First-principles data

According to rev-vdW-DF2, the band of the O-H stretch of hydrogen-bonded OH bonded to Mo and Si (one mode per cell) at the reacting site after the step Mo(CO)6 → Mo(CO)5* + CO on α-cristobalite SiO2(101) with 4.9 single silanols per nm² (1.6 nm² cell) (remark: not checked against measurements; the product may have lower forms) has an infrared intensity (per cell, field normal to the surface) of 3.3 km/mol.

At the r²SCAN+rVV10 level, the band of the scissor of SiH2 bonded to Cl and Ge (one mode per cell) at the reacting site after the step SiH2Cl2(g) → SiH2Cl* + Cl* (at two bonded surface atoms (bare Ge and bare Ge)) on Si(110) with adsorbed H covering the rest of the surface (A_cell = 1.3 nm²) (remark: not checked against measurements; this method's intensities are noisy on Si and Ge, and weak ones by twofold or more; the product may have lower forms) shows an infrared intensity (per cell, field normal to the surface) of 3.8 km/mol.